RPBE on rescaled rev-vdW-DF2 geometries run on single Cl dopant replacing a host atom 4.2 Å under the Ru(0001) surface (remark: the same calculation in rev-vdW-DF2 missed its lab check on pure metals) finished: formation energy of substitutional Cl on the Ru site relative to HCl(g) − 1/2 H2(g) and Ru(s) = 4.83 eV
a collision-limit estimate on ωB97M-V//PBE0-D3(BJ) run on the gas-phase reaction ScCl2(NHtBu) → ScCl2 + NHtBu (remark: not checked against measurements) finished: maximum possible log10 k∞ at 200 °C, k∞ in s⁻¹ = -24.1, maximum possible log10 k∞ at 300 °C, k∞ in s⁻¹ = -16.5, maximum possible log10 k∞ at 400 °C, k∞ in s⁻¹ = -11.1
B2GP-PLYP-D3(BJ)//ωB97X-D3(BJ) run on gas-phase ion-pair production with cation rearrangement (e⁻ + ZnCl(OSiH3) → ZnCl⁻ + SiH3O⁺ + e⁻) (remark: not checked against measurements) finished: E_th (thermochemical, 0 K) = 8.45 eV
DD-PBE0 run on oxygen vacancy (V_O) in a-In2O3 (remark: a learned potential made the glass; not checked against measurements; leaves out sites that trap nothing; some of its traps are shallow in r2SCAN, and may ionise in a larger cell) finished: standard deviation among sites of the thermodynamic charge transition level (+2/0) = 0.31 eV, transition energy E(+2/0), standard deviation over sites, after any downhill jump in each charge state = 0.21 eV, SD over sites of the +2/0 charge transition level, without a site change between charge states = 0.30 eV
r2SCAN-D4//ωB97X-D3(BJ) run on the gas-phase dissociation SiHClI2 → SiClI2 + H (remark: not checked against measurements) finished: bond strength (BDE, 0 K) = 3.42 eV
harmonic transition-state theory on RPBE//rev-vdW-DF2 run on Al/Ir-terminated IrAl(110): AlH(N(CH3)2)* -> AlH* + N(CH3)2* (remark: a bond is so stretched that an adsorbate may be little more than its pieces; the barrier may be far too high, as the path may not begin at the reactant's lowest pose) finished: decadic logarithm of the forward rate coefficient in s⁻¹ at 200 °C = -6.3, decadic logarithm of the forward rate coefficient in s⁻¹ at 300 °C = -3.2, decadic logarithm of the forward rate coefficient in s⁻¹ at 400 °C = -1.1
PBE0-D3(BJ)//ωB97X-D3(BJ) run on gas-phase dissociative electron attachment e⁻ + MoCp2Cl2 → MoCpCl2⁻ + Cp (remark: not checked against measurements) finished: E_th (thermochemical, 0 K) = 0.83 eV
scalar-relativistic r2SCAN run on isolated neutral P–Lu atom pair, lowest electronic state found, classical scattering by the repulsive part of the potential, P striking Lu at rest, by laboratory energy (remark: not checked against measurements) finished: S_n at 118 eV = 118 eV Å², S_n at 353 eV = 219 eV Å², S_n at 1177 eV = 379 eV Å², S_n at 3531 eV = 582 eV Å²
LC-ωPBE-D3(BJ)/SMD//B3LYP-D4 run on wet-etch step in which HF in water breaks the Ge-O bond of the GeO2 cluster model Ge(OH)2F-OGe(OH)3, 3 further explicit waters, etchant at 1 mol/L, associative path (remark: this method missed its lab check; the change with temperature is unreliable) finished: lg(k/s⁻¹) per bond from Eyring theory at 80 °C and c(etchant) = 1 mol/L = 7.5
r2SCAN+rVV10 run on amorphous Si2N2O network, one He atom, at one cell's lowest site, centred 2.58 Å from the nearest atom of the undisturbed glass, closest contact He to O 2.60 Å, at rest (remark: a learned potential made the glass) finished: atoms-in-molecules (AIM) charge on helium = -0.02 e, largest shift in position of a host atom = 0.03 Å, host strain energy = 0.00 eV
PBEsol run on bare AlN(10-10), band of the Mo-Cl stretch of Cl bonded to Mo (mixed with the motion of the slab's own bonds; one mode per cell) at the reacting site after the step MoO2Cl2 → MoO2Cl* + Cl*, 0.9 nm² cell (remark: the product may have lower forms; less sure, as it couples to atoms that were held) finished: harmonic frequency ω = 411 1/cm
HSE06 run on F interstitial in amorphous In-Zn-O (In:Zn = 1:5), at a site where it rests at charge -1 as a fluoride ion, with F bonded to Zn at 2.10 Å, In at 2.21 Å, In at 2.28 Å, Fermi level at the conduction band minimum, against ½F2 (remark: a learned potential made the glass; not checked against measurements; one site in one model) finished: formation energy in charge state -1 = -3.25 eV
r2SCAN+rVV10 run on amorphous SiO2 containing one OH for every six silicon atoms (simulated as Si36O75H6), reaction Si-OH + HCl → Si-Cl + H2O of one molecule with one Si-OH bond, at one 1.61 Å bond picked for a low transition state, with the attacked Si bonded to 4 O, and the leaving O to 1 H and 1 Si at an angle of 125° to the bond (remark: barely checked against measurements; the glass is a bond-switching model; probably about 0.2 eV too low, to judge by coupled cluster on molecules; the highest of 2 saddles) finished: transition-state energy relative to the gas-phase molecule and pristine glass = 0.59 eV, E_TS − E(lowest state of the molecule beside the bond) = 0.91 eV
transition-state theory on rev-vdW-DF2//r2SCAN+rVV10 (no better than guessing on published processes) run on Cu2O(100) with 5.6 bridging OH per nm² (a model of copper's native oxide) versus amorphous SiO2 with 4.1 OH per nm², initial uptake of tricarbonyl(trimethylenemethane)ruthenium after the inhibitor butylphosphonic acid (100 Pa; a layer with a one-molecule gap in each cell wherever it stays), precursor at 10 Pa (remark: this method missed its lab check on sticking probabilities; first steps on ideal surfaces, not a film's selectivity; one patch of a glass that a learned potential made; the reference surface relaxed to a lower form; the slab has a lower form; this approach missed its lab check on selectivity; uptake on SiO2 may be too high; uptake on oxidised Cu is rough) finished: orders of magnitude in uptake-rate ratio, oxidized Cu over SiO2, at 150 °C = -29.8, orders of magnitude in uptake-rate ratio, oxidized Cu over SiO2, at 250 °C = -24.0, orders of magnitude in uptake-rate ratio, oxidized Cu over SiO2, at 350 °C = -20.1
HSE06 (relaxed in HSE06) run on an O vacancy in amorphous In-Zn oxide (In:Zn = 1:3), 153-atom sample no. 6, Fermi level at the conduction band minimum, against ½O2 (remark: a learned potential made the glass; not checked against measurements; corrected for the glass's own relaxation) finished: ΔE_f(min) + ΔE_m(long-range) for charge state +2 = 3.03 eV
r2SCAN-D4//ωB97X-D3(BJ) run on gas-phase dissociation BHMe → BH + CH3 (remark: not checked against measurements) finished: bond strength (BDE, 0 K) = 3.91 eV
HSE06 on r2SCAN+rVV10 geometries run on Zr substituting for Ti at the head-to-tail 90° (101) domain wall in tetragonal PbTiO3, charge 0, defect at (0.5, 0.5, 0.5) of the non-polar parent's cell, one defect per 89 Å² of wall (remark: not checked against measurements) finished: defect–domain-wall binding energy (positive = attractive) = 0.156 eV, absolute energy difference between the two domains = 0.006 eV
B2GP-PLYP-D3(BJ)//ωB97X-D3(BJ) run on gas-phase dissociation Mo(NtBu)F2 → Mo(NtBu)F + F (remark: not checked against measurements) finished: bond strength (BDE, 0 K) = 5.32 eV
PBEsol ΔSCF on r2SCAN+rVV10 geometries run on clean Si(100)-p(2×2) surface with asymmetric dimers, surface Si atom (bonded to 3 Si, and to Zr of the adsorbate; 0.2 Å below the adsorbate-free surface's top heavy atom; one of 2 alike) beside reacted ZrCl4 (split into Cl2Zr (on Si) and 2 × Cl (on Si)), coverage 0.85 per nm² (remark: its lab check passed, but had no case like this; other products may be lower) finished: Si 2p3/2 core-electron binding energy (CEBE) from the adsorbate-free substrate's vacuum level on a scale anchored to one measured line = 104.06 eV, ΔBE(Si 2p3/2) vs. the substrate peak = -0.28 eV
PBE0-D3(BJ)//ωB97X-D3(BJ) run on gas-phase dissociative ionization e⁻ + GeMe3(OSiMe3) → GeMe3 + OSiMe3⁺ (rearranged) + 2 e⁻ (remark: not checked against measurements) finished: E_th (thermochemical, 0 K) = 10.64 eV
ωB97M-V/SMD//B3LYP-D4 with 12 explicit outer waters run on aqueous [In(C2H4NO2)(H2O)4]²⁺, octahedral, singlet, ligand bound by 1 O on N and 1 carbonyl O, protonated at amide N; ligand, in any protonation state: acetohydroxamate finished: summed IAO partial charge of the outer waters = 0.65 e
PBE0-D3(BJ)//ωB97X-D3(BJ) run on the gas-phase dissociative electron attachment e⁻ + SnCl3 → SnCl2 + Cl⁻ (remark: not checked against measurements) finished: E_th (thermochemical, 0 K) = -1.61 eV
transition-state theory on r2SCAN+rVV10 run on one He atom on free-standing monolayer 1H-MoS2 with two neighbouring S vacancies in the upper face (remark: not checked against measurements; rough, by a factor of ten or more; no tunnelling) finished: log10(k/s⁻¹) for crossing the permeation barrier, per pore, from the gas at 1 bar and 25 °C = -79.5, log10(prefactor/s⁻¹) for single-pore barrier crossing from the gas (p = 1 bar, T = 25 °C) = 5.4, log10(k/s⁻¹) for crossing the permeation barrier, per pore, from the gas at 1 bar and 400 °C = -31.5, log10(prefactor/s⁻¹) for single-pore barrier crossing from the gas (p = 1 bar, T = 400 °C) = 6.1
ωB97M-V//r2SCAN+rVV10 run on amorphous Al2O3 with 7.2 OH/nm², reaction [C2H5O]* + Ru(EtCp)2 → EtCp* + [C2H5O]Ru(EtCp) (Ru(EtCp)2 = bis(ethylcyclopentadienyl)ruthenium) at a full inhibitor layer of ethanol (bound by EtOH + OH* → C2H5O* + H2O; 5.4 per nm²), less one molecule per cell,, 1.11 nm² cell (remark: not checked against measurements; a higher saddle may lie on the way; from a constrained structure, not a true saddle; one patch of a glass that a learned potential made; the products lie above the transition state; the slab has a lower form) finished: ΔE_TS (vs. separated reactants) = 3.40 eV